compound & space group & system & lab value & functional & remark & result \\
\hline
stannite Cu2HgSnSe4 & I-42m & Mn substituting for Cu, 12.5% Mn & - & DFT (r2SCAN) & doubtful: the moment doesn't fit the electron count, so bands are partly filled on this k-mesh & net spin moment of the cell 4.488 μB; largest spin moment on one atom 4.244 μB \\
coesite (SiO2) & C2/c & neutral Li interstitial, 24-atom cell, O-rich & - & DFT-PBE & - & formation energy 2.34 eV \\
Al$_{2}$GeSiO$_{7}$ & Cm, #8 & F-for-O substitution (F$_{\mathrm{O}}$) (site 5 of 5), 7.14% F & - & DFT (r2SCAN) & doubtful: differences from other cells or methods may come from unequal k-meshes, smearings or other settings & largest spin moment on one atom 0.176 μB \\
ordered W$_{0.5}$Mo$_{0.5}$Te$_{2}$ & Cm, #8 & - & - & GLLB-SC & - & hole mass (harmonic mean over directions) 1.501 m_e \\
Sn3GeSi2N8 & Pm & - & - & HSE06@PBE & - & calculated widest gap near the Fermi level 2.495 eV; calculated gap between filled and empty levels 2.495 eV \\
IrCoSi$_{2}$(001) surface & P2$_{1}$, #4 & 9.2 Å film & - & DFT-PBE & - & work function 4.66 eV \\
Mg4SiGe & P4/mmm & (101) surface, 10.9 Å film & - & DFT (LDA) & - & ionization potential 3.48 eV \\
InSn$_{2}$(100) surface & P2$_{1}$, #4 & 8.9 Å film & - & DFT-PBE & - & density of states within about 0.2 eV of the Fermi level 0.410 states/eV per atom \\
ordered Mg$_{0.5}$Zn$_{0.5}$Cl$_{2}$ & C2/m, #12 & under +1.6% of biaxial strain in the (100) plane ({0001} on the underlying hexagonal axes) & - & PBE+D3(BJ) & - & lattice constant a 11.80 Å; lattice constant b 3.647 Å; lattice constant c 6.310 Å \\
MgTa$_{2}$O$_{6}$(010) surface & Pmn2$_{1}$, #31 & 11.0 Å film & - & DFT-PBEsol & - & ionization potential 7.26 eV \\
TaNbC2 & R-3m & Mo substituting for Nb, 1 in 7 & - & DFT (r2SCAN) & - & density of states within about 0.4 eV of the Fermi level 0.305 states/eV per atom \\
LaCu2Si2 & I4/mmm & (100) surface, 4.1 Å film & - & DFT-PBEsol & - & work function 3.80 eV \\
GaS & P6$_{3}$mc, #186 & 2D form, 2 layers & - & DFT (LDA) & - & cleavage energy 0.14 J/m² \\
Al$_{5}$GaN$_{6}$ & P31m, #157 & C-for-N substitution (C$_{\mathrm{N}}$) (site 2 of 3), 16.7% C & - & DFT-PBE & - & net spin moment of the cell 1 μB; largest spin moment on one atom 0.267 μB \\
SnGe$_{2}$O$_{6}$ & C2, #5 & - & - & MACE-MPA-0 (machine-learned potential) & - & volume 15.7 Å³ per atom \\
rutile GeO$_{2}$(100) surface & - & 13.3 Å film & - & PBE+D3(BJ) & - & electron affinity 6.29 eV \\
SrCaPBr & - & (110) film, about 9 Å thick (on the ordered crystal's own axes), with Zn for the outermost Ca & - & DFT-PBEsol & - & mean distance to the nearest neighbour 2.925 Å; height between the outermost atoms 6.353 Å; distance from a replaced site to the nearest atom of the rest of the film 2.928 Å \\
chalcostibite CuSbS$_{2}$(100) surface & - & 15.0 Å film & CuSbS2 (Pnma): ionisation energy = 4.98 eV (thermally treated, after in vacuo surface cleaning, residual Na and oxide, XPS) & r²SCAN+rVV10 & - & ionization potential 5.13 eV \\
BaCuO2 & Cmcm & - & - & DFT (r2SCAN) & - & volume 16.5 Å³ per atom \\
MgSn$_{2}$ZnO$_{4}$ & Cmmm, #65 & - & - & DFT-PBEsol & - & density of states within about 0.4 eV of the Fermi level 0.159 states/eV per atom \\
In & - & slab cut parallel to the (001) plane, about 11 Å thick & - & DFT-PBEsol & - & density of states within about 0.2 eV of the Fermi level 0.548 states/eV per atom \\
Ga3AlAs4 & P1 & neutral As-on-Ga antisite (site 2 of 3), under +1% of biaxial strain in the (001) plane ({311} on the underlying cubic axes), 32-atom cell & - & DFT-PBEsol & - & mean outward shift of the defect site's first shell of neighbours 0.132 Å; largest shift of a host atom 0.180 Å \\
Nb$_{2}$Se$_{3}$(010) surface & P2$_{1}$/m, #11 & 3.4 Å film & - & DFT-PBEsol & doubtful: it includes the strain energy of another functional's geometry & surface energy 0.83 J/m² \\
InTaS$_{2}$Se$_{2}$ & Pm, #6 & - & - & PET-OMAD-S+D3(BJ) (machine-learned potential) & - & volume 21.2 Å³ per atom \\